{"formula": "Cd6HgTe7", "sg": "R3m, #160", "xc": "Stillinger-Weber (force field)", "Hill-averaged shear modulus G_H [GPa]": 19.06, "modulus of elasticity (Hill average) [GPa]": 49.76, "elastic stiffness constant C11 [GPa]": 70.19, "elastic stiffness constant C12 [GPa]": 30.05, "elastic stiffness constant C13 [GPa]": 27.51, "elastic stiffness constant C33 [GPa]": 72.64}
{"formula": "Zr6SiAs2", "sg": "P-62m, #189", "xc": "PET-OMAD-S (machine-learned potential)", "Hill-averaged shear modulus G_H [GPa]": 60.03, "modulus of elasticity (Hill average) [GPa]": 154.5, "elastic stiffness constant C11 [GPa]": 201.9, "elastic stiffness constant C12 [GPa]": 84.76, "elastic stiffness constant C13 [GPa]": 87.65, "elastic stiffness constant C33 [GPa]": 168.4}
{"formula": "AuMnZrS4", "sg": "Imma, #74", "xc": "PET-OMat-S (machine-learned potential)", "Hill-averaged shear modulus G_H [GPa]": 17.67, "modulus of elasticity (Hill average) [GPa]": 48.20, "ν_VRH": 0.364, "longitudinal wave speed c_L in a polycrystal [km s⁻¹]": 3.905, "isotropic aggregate V_S [km s⁻¹]": 1.806, "Θ_D (elastic) [K]": 220.8}
{"formula": "C8H10Se4", "sg": "P21, #4", "xc": "MACE-MPA-0+D3(BJ) (machine-learned potential)", "Hill-averaged shear modulus G_H [GPa]": 2.68, "modulus of elasticity (Hill average) [GPa]": 7.23, "ν_VRH": 0.351}
{"formula": "RuRhNi2Cu8", "sg": "I4/mmm, #139", "xc": "MACE-MPA-0 (machine-learned potential)", "Hill-averaged shear modulus G_H [GPa]": 57.81, "modulus of elasticity (Hill average) [GPa]": 154.1, "elastic stiffness constant C11 [GPa]": 209.3, "elastic stiffness constant C12 [GPa]": 133.3, "elastic stiffness constant C13 [GPa]": 135.0, "elastic stiffness constant C33 [GPa]": 169.0}
{"formula": "Ti2NbAl9", "sg": "C2/m, #12", "xc": "PET-MAD-S 1.6 (machine-learned potential)", "Hill-averaged shear modulus G_H [GPa]": 91.06, "modulus of elasticity (Hill average) [GPa]": 212.2, "ν_VRH": 0.165, "longitudinal wave speed c_L in a polycrystal [km s⁻¹]": 7.721, "isotropic aggregate V_S [km s⁻¹]": 4.889, "Θ_D (elastic) [K]": 639.8}
{"formula": "ZrMn3Pd12", "sg": "P4/mmm, #123", "xc": "SevenNet-0 (machine-learned potential)", "Hill-averaged shear modulus G_H [GPa]": 39.68, "modulus of elasticity (Hill average) [GPa]": 107.4, "elastic stiffness constant C11 [GPa]": 157.2, "elastic stiffness constant C12 [GPa]": 109.0, "elastic stiffness constant C13 [GPa]": 107.0, "elastic stiffness constant C33 [GPa]": 143.2}
{"formula": "SrPbTe2", "sg": "P4/mmm", "case": "on the lattice of CaPbTe2", "xc": "r2SCAN meta-GGA", "Hill-averaged shear modulus G_H [GPa]": 25.03, "modulus of elasticity (Hill average) [GPa]": 64.61, "elastic stiffness constant C11 [GPa]": 87.16, "elastic stiffness constant C12 [GPa]": 55.96, "elastic stiffness constant C13 [GPa]": 12.79}
{"formula": "CuPt-ordered InP0.5As0.5", "sg": "R3m, #160", "xc": "GFN1-xTB (tight binding)", "Hill-averaged shear modulus G_H [GPa]": 19.43, "modulus of elasticity (Hill average) [GPa]": 52.63, "energy relative to the P3m1 phase [meV atom⁻¹]": -6.38, "ν_VRH": 0.354, "H_V (empirical estimate) [GPa]": 2.934, "longitudinal wave speed c_L in a polycrystal [km s⁻¹]": 4.103}
{"formula": "Li2MoTe4", "sg": "I-42m", "xc": "rev-vdW-DF2", "Hill-averaged shear modulus G_H [GPa]": 5.52, "modulus of elasticity (Hill average) [GPa]": 14.47, "elastic stiffness constant C11 [GPa]": 27.57, "elastic stiffness constant C12 [GPa]": 3.27, "elastic stiffness constant C13 [GPa]": 9.00, "elastic stiffness constant C33 [GPa]": 17.53}
{"formula": "TiCrAlC", "sg": "P-3m1, #164", "xc": "PET-OMat-S (machine-learned potential)", "Hill-averaged shear modulus G_H [GPa]": 108.9, "modulus of elasticity (Hill average) [GPa]": 260.1, "elastic stiffness constant C11 [GPa]": 279.5, "elastic stiffness constant C12 [GPa]": 62.07, "elastic stiffness constant C13 [GPa]": 81.20, "elastic stiffness constant C33 [GPa]": 270.2}
{"formula": "YNbCN", "sg": "P-6m2, #187", "xc": "PET-MAD-S 1.6 (machine-learned potential)", "Hill-averaged shear modulus G_H [GPa]": 132.9, "modulus of elasticity (Hill average) [GPa]": 326.1, "elastic stiffness constant C11 [GPa]": 372.2, "elastic stiffness constant C12 [GPa]": 110.1, "elastic stiffness constant C13 [GPa]": 101.2, "elastic stiffness constant C33 [GPa]": 420.8}
{"formula": "CaCdCu4O6", "sg": "P21/m", "xc": "SevenNet-l3i5 (machine-learned potential)", "Hill-averaged shear modulus G_H [GPa]": 27.69, "modulus of elasticity (Hill average) [GPa]": 72.71, "ν_VRH": 0.313, "longitudinal wave speed c_L in a polycrystal [km s⁻¹]": 4.298, "isotropic aggregate V_S [km s⁻¹]": 2.244, "Θ_D (elastic) [K]": 320.8}
{"formula": "MnPd3Co3Pt", "sg": "P4mm", "xc": "PET-OMat-S (machine-learned potential)", "Hill-averaged shear modulus G_H [GPa]": 67.31, "modulus of elasticity (Hill average) [GPa]": 174.3, "elastic stiffness constant C11 [GPa]": 194.8, "elastic stiffness constant C12 [GPa]": 119.3, "elastic stiffness constant C13 [GPa]": 112.8, "elastic stiffness constant C33 [GPa]": 196.5}
{"formula": "Ru7Co", "sg": "Fm-3m", "xc": "HSE03", "remark": "doubtful", "Hill-averaged shear modulus G_H [GPa]": 223.1, "modulus of elasticity (Hill average) [GPa]": 549.4, "elastic stiffness constant C44 [GPa]": 268.6, "ν_VRH": 0.232, "longitudinal wave speed c_L in a polycrystal [km s⁻¹]": 7.206, "isotropic aggregate V_S [km s⁻¹]": 4.258}
{"formula": "CoZnAl2", "sg": "Cmcm, #63", "xc": "MACE-MPA-0 (machine-learned potential)", "Hill-averaged shear modulus G_H [GPa]": 53.50, "modulus of elasticity (Hill average) [GPa]": 138.0, "ν_VRH": 0.290, "longitudinal wave speed c_L in a polycrystal [km s⁻¹]": 5.807, "isotropic aggregate V_S [km s⁻¹]": 3.160, "Θ_D (elastic) [K]": 437.4}
{"formula": "Ti5In2N3", "sg": "R-3m", "xc": "PET-OMat-S (machine-learned potential)", "Hill-averaged shear modulus G_H [GPa]": 90.09, "modulus of elasticity (Hill average) [GPa]": 223.9, "elastic stiffness constant C11 [GPa]": 261.4, "elastic stiffness constant C12 [GPa]": 69.36, "elastic stiffness constant C13 [GPa]": 100.0, "elastic stiffness constant C33 [GPa]": 244.5}
{"formula": "Al7Mn2", "sg": "C2/m", "xc": "PET-OMat-S (machine-learned potential)", "Hill-averaged shear modulus G_H [GPa]": 58.96, "modulus of elasticity (Hill average) [GPa]": 150.1, "ν_VRH": 0.273, "longitudinal wave speed c_L in a polycrystal [km s⁻¹]": 7.022, "isotropic aggregate V_S [km s⁻¹]": 3.923, "Θ_D (elastic) [K]": 534.6}
{"formula": "TiAl7", "sg": "Fm-3m, #225", "xc": "SevenNet-l3i5 (machine-learned potential)", "Hill-averaged shear modulus G_H [GPa]": 28.04, "modulus of elasticity (Hill average) [GPa]": 76.58, "elastic stiffness constant C11 [GPa]": 126.5, "elastic stiffness constant C12 [GPa]": 78.91, "elastic stiffness constant C44 [GPa]": 31.29, "ν_VRH": 0.365}
{"formula": "cubic Li2S", "xc": "optB88-vdW", "Hill-averaged shear modulus G_H [GPa]": 33.78, "modulus of elasticity (Hill average) [GPa]": 79.79, "elastic stiffness constant C11 [GPa]": 85.03, "elastic stiffness constant C12 [GPa]": 19.98, "elastic stiffness constant C44 [GPa]": 34.65}
{"formula": "RbPrTe2", "sg": "R-3m, #166", "xc": "SevenNet-0 (machine-learned potential)", "Hill-averaged shear modulus G_H [GPa]": 9.99, "modulus of elasticity (Hill average) [GPa]": 25.92, "elastic stiffness constant C11 [GPa]": 40.84, "elastic stiffness constant C12 [GPa]": 15.74, "elastic stiffness constant C13 [GPa]": 13.97, "elastic stiffness constant C33 [GPa]": 27.47}
{"formula": "FePt2Co6", "sg": "C2/m, #12", "xc": "MACE-MPA-0 (machine-learned potential)", "Hill-averaged shear modulus G_H [GPa]": 83.23, "modulus of elasticity (Hill average) [GPa]": 219.3, "ν_VRH": 0.318, "longitudinal wave speed c_L in a polycrystal [km s⁻¹]": 5.097, "isotropic aggregate V_S [km s⁻¹]": 2.636, "Θ_D (elastic) [K]": 380.4}
{"formula": "LiAgAl2Se4", "sg": "I-4, #82", "xc": "DFT (PBEsol)", "Hill-averaged shear modulus G_H [GPa]": 17.88, "modulus of elasticity (Hill average) [GPa]": 47.79, "elastic stiffness constant C11 [GPa]": 65.71, "elastic stiffness constant C12 [GPa]": 38.80, "elastic stiffness constant C13 [GPa]": 42.19}
{"formula": "MgZrRuRh", "sg": "P-42m, #111", "xc": "MACE-MPA-0 (machine-learned potential)", "Hill-averaged shear modulus G_H [GPa]": 67.63, "modulus of elasticity (Hill average) [GPa]": 176.2, "elastic stiffness constant C11 [GPa]": 239.5, "elastic stiffness constant C12 [GPa]": 111.3, "elastic stiffness constant C13 [GPa]": 95.44, "elastic stiffness constant C33 [GPa]": 253.3}